DFT results

DFT-HSE06 run on tetragonal SnCdK2S4 [I-4, no. 82], under an applied pressure of 1 GPa finished: calculated bandgap = 2.81 eV; vs experimental value: SnCdK2S4 (monoclinic) at ambient pressure: band gap = 2.2 eV
HSE12s+SOC run on rhombohedral ZrSi3Ge4 [R3m, no. 160] finished: calculated bandgap = 0.38 eV